| formula | space group | system | theory | remark | result |
|---|---|---|---|---|---|
| Ru2GeSi | No. 123 | - | PBEsol | - | average DOS within approximately ±0.2 eV of the Fermi level 0.167 states/eV per atom; G_VRH 102.1 GPa; Young's modulus (Voigt–Reuss–Hill average) 270.4 GPa; elastic stiffness constant C11 479.8 GPa; elastic stiffness constant C12 138.5 GPa; elastic stiffness constant C13 149.4 GPa |
| WZrC2 (11-20) surface | No. 187 | 9.1-Å-thick slab | PBE | - | average DOS within approximately ±0.2 eV of the Fermi level 0.606 states/eV per atom |
| NbSTe | No. 160 | - | vdW-DF-C09 | - | average DOS within approximately ±0.2 eV of the Fermi level 1.095 states/eV per atom; mean magnitude of the group velocity on the Fermi surface 1.945 10⁵ m/s |
| ZrHfSi2 | No. 11 | - | RPBE | - | average DOS within approximately ±0.2 eV of the Fermi level 0.252 states/eV per atom |
| NiAs-type VP | P63/mmc | (10-10) surface, 8.0 Å film | WC | - | average DOS within approximately ±0.2 eV of the Fermi level 0.906 states/eV per atom |
| ScN | - | (110) film, about 10 Å thick, with Zr for the outermost Sc | LDA | - | average DOS within approximately ±0.2 eV of the Fermi level 0.390 states/eV per atom |
| TaNbC2 | P4/mmm | (110) surface, 8.9 Å film | rev-vdW-DF2 | doubtful | average DOS within approximately ±0.2 eV of the Fermi level 0.415 states/eV per atom |
| Ta2NbP3 | - | (10-10) film, about 10 Å thick ({11-20} on the underlying hexagonal axes), with Mo for the outermost Ta | r²SCAN+rVV10 | - | average DOS within approximately ±0.2 eV of the Fermi level 0.548 states/eV per atom |
| PtPdGeSi | Pmn21 | (100) surface, 3.6 Å film | PBE | - | average DOS within approximately ±0.2 eV of the Fermi level 0.579 states/eV per atom |
| indium antimonide | No. 129 | two-dimensional structure, 3-layer slab | PBE | doubtful: the k-mesh, or the interpolation on it, may be too coarse | average DOS within approximately ±0.2 eV of the Fermi level 0.267 states/eV per atom |
| δ-WN | P-6m2 | (11-20) surface, 9.9 Å film | PBE+rVV10L | - | average DOS within approximately ±0.2 eV of the Fermi level 0.456 states/eV per atom |
| TaSnSe4 | P2/m | - | rVV10 | doubtful: the cell's symmetry or starting geometry may have kept it from a lower structure | average DOS within approximately ±0.2 eV of the Fermi level 0.426 states/eV per atom |
| gold monoselenide (010) surface | No. 12 | 3.7-Å-thick slab | LDA | - | average DOS within approximately ±0.2 eV of the Fermi level 0.206 states/eV per atom |
| rhombohedral antimony (11-20) surface | - | 4.4-Å-thick slab | LDA | - | average DOS within approximately ±0.2 eV of the Fermi level 0.302 states/eV per atom |
| hafnium ditelluride | No. 164 | - | LDA | - | average DOS within approximately ±0.2 eV of the Fermi level 0.311 states/eV per atom; mean magnitude of the group velocity on the Fermi surface 5.144 10⁵ m/s |
| NiPdSi2 (001) surface | No. 11 | 17.8-Å-thick slab | r²SCAN | - | average DOS within approximately ±0.2 eV of the Fermi level 0.360 states/eV per atom |
| TlMgLi2 (110) surface | No. 225 | 7.1-Å-thick slab | optB86b-vdW | - | average DOS within approximately ±0.2 eV of the Fermi level 0.375 states/eV per atom |
| Al5Ni (100) surface | No. 12 | 20.0-Å-thick slab | PBE | - | average DOS within approximately ±0.2 eV of the Fermi level 0.400 states/eV per atom |
| WMoSi4 | C2/m | (110) surface, 5.9 Å film | AM05 | - | average DOS within approximately ±0.2 eV of the Fermi level 0.610 states/eV per atom |
| ZrCo2Si2 (100) surface | No. 139 | 5.6-Å-thick slab | PBEsol | - | average DOS within approximately ±0.2 eV of the Fermi level 1.027 states/eV per atom |
| Heusler AlRu2Nb (110) surface | - | 6.6-Å-thick slab | PBE | - | average DOS within approximately ±0.2 eV of the Fermi level 0.803 states/eV per atom |
| δ-AuSn | P63/mmc | (10-10) surface, 15.0 Å film | PBEsol+D3(BJ) | - | average DOS within approximately ±0.2 eV of the Fermi level 0.427 states/eV per atom |
| AlCu4 (10-11) surface | No. 166 | 4.5-Å-thick slab | r²SCAN | - | average DOS within approximately ±0.2 eV of the Fermi level 0.310 states/eV per atom |
| Fe2TeSe | R-3m | (11-20) surface, 7.3 Å film | PBEsol | doubtful | average DOS within approximately ±0.2 eV of the Fermi level 1.912 states/eV per atom |
| PdTiGe (10-10) surface | No. 189 | 15.1-Å-thick slab | PBEsol | - | average DOS within approximately ±0.2 eV of the Fermi level 0.752 states/eV per atom |
| tantalum diselenide | No. 12 | - | PBE+D3(BJ) | - | average DOS within approximately ±0.2 eV of the Fermi level 0.419 states/eV per atom |
| Fe2As | P4/nmm | (100) surface, 8.9 Å film | WC | - | average DOS within approximately ±0.2 eV of the Fermi level 0.944 states/eV per atom; spin polarisation in the vicinity of the Fermi level -22.66 %; largest local magnetic moment (spin contribution) 2.462 Bohr magnetons |
| InYN2 (110) surface | No. 123 | 9.6-Å-thick slab | PBE | doubtful | average DOS within approximately ±0.2 eV of the Fermi level 0.061 states/eV per atom |
| Ti2AgIn | P4mm | - | AM05 | - | average DOS within approximately ±0.2 eV of the Fermi level 0.999 states/eV per atom; mean magnitude of the group velocity on the Fermi surface 2.566 10⁵ m/s |
| Mo3WSi8 | Immm | (010) surface, 11.8 Å film | r²SCAN | - | average DOS within approximately ±0.2 eV of the Fermi level 0.271 states/eV per atom |
| molybdenum diphosphide | No. 36 | - | PBE | - | average DOS within approximately ±0.2 eV of the Fermi level 0.174 states/eV per atom |
| TaWO4 | Cmmm | (010) surface, 3.6 Å film | PBE | - | average DOS within approximately ±0.2 eV of the Fermi level 0.474 states/eV per atom |